{"formula": "Lu-doped wurtzite GaN with Lu on 33.3% of cation sites", "case": "(0001) film, +2% biaxial strain, one Ga32Lu16N48 SQS", "xc": "r2SCAN meta-GGA", "remark": "not checked against measurements", "stiffened longitudinal acoustic velocity along c [km s⁻¹]": 5.61}
{"formula": "wurtzite GaN with Be on 12.5% of the cation sites and Ge on 12.5% of the cation sites", "case": "stress-free, one quasi-random Ga36Be6Ge6N48 cell", "xc": "HSE06 hybrid DFT", "remark": "not checked against measurements", "stiffened longitudinal acoustic velocity along c [km s⁻¹]": 8.21}
{"formula": "Zn/Ge co-substituted wurtzite GaN with cation-site fractions of 12.5% Zn and 12.5% Ge", "case": "zero external stress, random alloy modelled by one Ga36Zn6Ge6N48 SQS", "xc": "DFT-LDA", "remark": "not checked against measurements", "stiffened longitudinal acoustic velocity along c [km s⁻¹]": 7.94}
{"formula": "wurtzite ZnO with Na on 16.7% of the cation sites and Y on 16.7% of the cation sites", "case": "stress-free, one quasi-random Zn32Na8Y8O48 cell", "xc": "DFT (PBEsol)", "remark": "not checked against measurements", "stiffened longitudinal acoustic velocity along c [km s⁻¹]": 5.37}
{"formula": "wurtzite Zn0.67Mg0.33O:In with 4.17% cation-site substitution and 2.08% of cation sites vacant for charge compensation", "case": "zero external stress, random alloy modelled by one Zn29Mg16In2O48 SQS", "xc": "r2SCAN meta-GGA", "remark": "not checked against measurements", "stiffened longitudinal acoustic velocity along c [km s⁻¹]": 6.38}
{"formula": "wurtzite GaN with 2.08% of the anions replaced by P", "case": "relaxed lattice, Ga48PN47 simulation cell", "xc": "r2SCAN+rVV10", "remark": "not checked against measurements", "stiffened longitudinal acoustic velocity along c [km s⁻¹]": 8.12}
{"formula": "wurtzite Zn0.67Mg0.33O with 8.33% of the anions replaced by S", "case": "zero external stress, random alloy modelled by one Zn32Mg16O44S4 SQS", "xc": "HSE06 hybrid DFT", "remark": "not checked against measurements", "stiffened longitudinal acoustic velocity along c [km s⁻¹]": 6.78}
{"formula": "Ca/Zr co-substituted wurtzite GaN with cation-site fractions of 16.7% Ca and 16.7% Zr", "case": "(0001) film, 0% biaxial strain, one Ga32Ca8Zr8N48 SQS", "xc": "r2SCAN meta-GGA", "remark": "not checked against measurements", "stiffened longitudinal acoustic velocity along c [km s⁻¹]": 6.61}